{"formula": "Si(100)-(2×1), with one F on each dimer atom", "case": "one impact of a neutral 5 eV F atom, incident along the normal, aimed at a point 0.1 Å from the highest Si atom, on a line that passes 0.59 Å from F 1.5 Å above the top and 0.10 Å from Si at the top, slab at 0 K", "xc": "r2SCAN molecular dynamics", "remark": "the total energy wasn't well conserved; one trajectory, not a mean", "kinetic energy of the atoms that stay (at the run's end, after 486 fs) [eV]": 3.51, "gain in potential energy (at the run's end, after 486 fs) [eV]": -0.91, "energy carried off by the damping that stands for the surrounding solid (at the run's end, after 486 fs) [eV]": 2.56}
{"formula": "amorphous In-Ga oxide (In:Ga = 1:2)", "case": "O atom (bonded to 1 In and 3 Ga; 2.69 Å from the defect) at interstitial H (charge -1; as a hydroxyl; nearest metals Ga at 2.5 Å, Ga at 2.5 Å, Ga at 2.5 Å, Ga at 2.6 Å and In at 2.8 Å)", "xc": "r²SCAN", "remark": "not checked against measurements; a learned potential made the glass; metals trap two of the electrons, and in HSE06 such forms are almost never as stable as charge +1; includes a lasting rearrangement of the glass; without the cell's charged background, about 0.2 eV higher per unit of positive charge; with the core hole its sign may differ", "initial-state O 1s binding-energy shift (relative to its element's mean in the defect-free film) [eV]": 1.07, "initial-state O 1s binding-energy shift (relative to the same atom without the defect) [eV]": 0.02}
{"formula": "thermal ALD of IrAl on Al/Ir-terminated IrAl(110) from Ir(acac)3, then Al(CH3CH(CH2)CH3)3", "case": "doses: 10 Pa for 2 s then 100 Pa for 10 s, with 5 s purges, acac: acetylacetonate", "xc": "a mean-field microkinetic model on optB88-vdW//rev-vdW-DF2 (worse than guessing on published processes)", "remark": "this model missed its lab check; the model has no sink for the precursor's carbon, so any that stays limits growth; no growth of IrAl, with solid Al2O3 favoured; that may be false, as this functional puts deposition too far uphill; not yet steady", "net Al growth per cycle (300 °C) [atoms/nm²]": 0.20}
{"formula": "rearranged form of bare monoclinic HfO2(001), then modified (O replaced by 2 F: 0.9 per nm²)", "case": "recoil ejection of HfF from the surface, kick along the outward normal to the group HfF as a whole with ligands that it shared with its neighbours, which has 6 Hf-O and 1 F-Hf bonds to the surface and whose Hf lies 1.42 Å below the highest atom, 1.06 nm² cell at 0 K, one trajectory after a recoil of 23.85 eV, the departing fragment being the kicked atoms with any ligands that hung on them, less any that have broken away", "xc": "r2SCAN molecular dynamics", "rise of the departing fragment (at 315.27 fs) [Å]": 6.52}
{"formula": "rock-salt MgO", "case": "Sc-B pair (Sc_Mg–B_Mg), charge +1, spin 1/2, about Cs symmetry, nucleus: O with 1 B at 1.54 Å and 5 Mg at 2.10 to 2.38 Å, 1.54 Å from the atom with the most spin", "xc": "PBEsol on HSE06 geometries", "isotropic ¹⁷O hyperfine coupling a [MHz]": -75.4, "axial ¹⁷O hyperfine coupling b (A∥ = a + 2b) [MHz]": -5.29, "quadrupole coupling eQVzz/h of ¹⁷O [MHz]": -4.20, "net spin on the atom (in its Voronoi cell) [electrons]": 0.043}
{"formula": "gaseous Mo(O2CH)3", "case": "name: tris(formato)molybdenum", "xc": "G0W0@ωB97X-D3(BJ)//ωB97X-D3(BJ)", "remark": "not checked against measurements", "binding energy of occupied level 13 (counted from the highest, with levels of like energy grouped) [eV]": 20.7, "binding energy of occupied level 14 (counted from the highest, with levels of like energy grouped) [eV]": 21.0, "binding energy of occupied level 15 (counted from the highest, with levels of like energy grouped) [eV]": 31.0, "binding energy of occupied level 16 (counted from the highest, with levels of like energy grouped) [eV]": 34.1}
{"formula": "Ni-terminated δ-Ni2Si(100) with Nb substituted for one Si atom 0.6 Å below the surface", "case": "axes b < a < c", "xc": "BEEF-vdW on rescaled rev-vdW-DF2 geometries", "remark": "the same calculation in rev-vdW-DF2 missed its lab check on pure metals; reference state: metastable, as a structure with a displaced host atom lies lower", "segregation energy (from the like site 3.5 Å deep, negative if this site is favored) [eV]": -0.07}
{"formula": "wurtzite AlN", "case": "Si-C pair (Si_Al–C_N), charge 0, Cs symmetry, atom: the defect's Si, with 1 C and 3 N as neighbours", "xc": "r²SCAN", "on-site force constant (stiffest axis, with all other atoms held) [eV/Å²]": 35.5, "on-site force constant (middle axis, with all other atoms held) [eV/Å²]": 27.0, "on-site force constant (softest axis, with all other atoms held) [eV/Å²]": 26.3}
{"formula": "amorphous InGaZnO4 of low density (5.53 g/cm³)", "case": "O atom (bonded to 1 Ga and 3 Zn; 3.49 Å from the defect) at interstitial H (charge +1; as a hydroxyl; nearest metals Zn at 2.4 Å, Ga at 2.7 Å, Zn at 2.8 Å, Ga at 2.8 Å and Zn at 2.9 Å)", "xc": "HSE06 on r2SCAN geometries", "remark": "such values missed their lab check; a learned potential made the glass", "quadrupole coupling C_Q of ¹⁷O [MHz]": 3.04}
{"formula": "beta-N4Si3", "case": "H-vacancy pair (H_i–Va_N), on the N site with 3 Si neighbours at a mean 1.74 Å, net spin 0 μB at charge -2 and 1 μB at charge -3", "xc": "DD-r2SCAN", "remark": "such values missed their lab check", "relaxation energy (charge -2, from the geometry of charge -3) [eV]": 1.18, "Huang Rhys factor (charge -2, from the geometry of charge -3)": 21, "effective phonon energy (charge -2, along the -2/-3 configuration coordinate) [meV]": 50, "relaxation energy (charge -3, from the geometry of charge -2) [eV]": 1.04, "Huang Rhys factor (charge -3, from the geometry of charge -2)": 19, "effective phonon energy (charge -3, along the -2/-3 configuration coordinate) [meV]": 48}
{"formula": "indium gallium oxide (amorphous, 2 In per 1 Ga)", "case": "In atom (bonded to 5 O; 3.59 Å from the defect) at an O vacancy (charge 0; the missing O was bonded to 2 In and 1 Ga; nearest metals In at 1.9 Å, In at 2.1 Å, Ga at 2.2 Å, In at 3.6 Å and In at 3.6 Å)", "xc": "r²SCAN", "remark": "not checked against measurements; a learned potential made the glass; it may ionize in a larger cell; with the core hole its sign may differ", "initial-state In 1s binding-energy shift (relative to its element's mean in the defect-free film) [eV]": 0.09, "initial-state In 1s binding-energy shift (relative to the same atom without the defect) [eV]": 0.05}
{"formula": "gallium zinc oxide (amorphous, 5 Ga per 1 Zn)", "case": "O atom (bonded to 2 Ga and 1 Zn; 3.00 Å from the defect) at an O vacancy (charge 0; the missing O was bonded to 2 Ga and 1 Zn; nearest metals Ga at 1.3 Å, Zn at 1.8 Å, Ga at 2.4 Å, Ga at 2.9 Å and Zn at 3.5 Å)", "xc": "r²SCAN", "remark": "such values missed their lab check; a learned potential made the glass", "quadrupole coupling C_Q of ¹⁷O [MHz]": 5.23, "field-gradient asymmetry η": 0.44}